Task: estimate the MACE-MPA-0 (machine-learned potential) result for Cs3BS2O (Pm).
Answer: shear modulus (Hill average) 1.94 GPa, Young's modulus (Hill average) 5.19 GPa, highest zone-centre vibration of the computed cell 1278 cm⁻¹, Poisson's ratio (Hill average) 0.339, longitudinal speed of sound in a polycrystal 1.798 km/s and transverse speed of sound in a polycrystal 0.887 km/s

Q: What does r²SCAN give for AlCo3Ge2 (P6/mmm)?
A: The density of states within about 0.2 eV of the Fermi level is 0.638 states/eV per atom, the spin polarisation near the Fermi level is -53.61 % and the largest spin moment on one atom is 0.231 μB.

Task: estimate the r2SCAN+SOC result for HfZr2Au (P4/mmm).
Answer: calculated band gap 0.0 eV

Task: estimate the PET-OMAD-S (machine-learned potential) result for V3Ag (Cmmm).
Answer: shear modulus (Hill average) 30.17 GPa, Young's modulus (Hill average) 85.15 GPa, Poisson's ratio (Hill average) 0.411, longitudinal speed of sound in a polycrystal 5.072 km/s, transverse speed of sound in a polycrystal 1.968 km/s and elastic Debye temperature 276.3 K

Q: What does SOGGA give for GaB3Sb2As2 (Cm) (remark: without LO-TO splitting)?
A: The highest zone-center phonon is 643 cm-1.

Q: What does PBEsol give for Lu6TaO12 (R-3)?
A: The volume is 13 Å³/atom.

Q: What does r²SCAN give for TiAlH6 (R-3) (remark: doubtful: it relaxed to a cell whose proportions differ from the given one's by over 8%)?
A: The lowest optical phonon at the zone centre (negative if imaginary) is -263.0 cm⁻¹.

Q: What does LDA give for MgCdSe2 (P-4m2)?
A: The volume is 27 Å³/atom.